Computed values

V3Mn3C (Fd-3m)
functional: PBEsol
shear modulus: 125 GPa
Young's modulus: 323 GPa

V2FeB2 (P4/mbm)
functional: r2SCAN
shear modulus: 203 GPa
Young's modulus: 483 GPa

TiWN2 (Imm2)
functional: r2SCAN
shear modulus: 266 GPa
Young's modulus: 637 GPa

TiTaO4 (I4_1/a)
functional: r2SCAN+U
shear modulus: 106 GPa
Young's modulus: 275 GPa

Mn2Nb20O17 (I4/mmm)
functional: r2SCAN
shear modulus: 126 GPa
Young's modulus: 318 GPa

NiPd5 (P-6m2)
functional: r2SCAN
shear modulus: 57 GPa
Young's modulus: 153 GPa

AcMnN2 (Cmce)
functional: r2SCAN
shear modulus: 54 GPa
Young's modulus: 140 GPa

Nd2TiVO6 (C2/m)
functional: r2SCAN
shear modulus: 69 GPa
Young's modulus: 184 GPa

ZrBeB (P6_3/mmc)
functional: r2SCAN
shear modulus: 158 GPa
Young's modulus: 365 GPa

C14 CeOs2
functional: r2SCAN
shear modulus: 27 GPa
Young's modulus: 77 GPa

VSCl (Cc)
functional: r2SCAN+rVV10
shear modulus: 21 GPa
Young's modulus: 53 GPa

magnesium molybdate (F-43m)
functional: r2SCAN
shear modulus: 11 GPa
Young's modulus: 32 GPa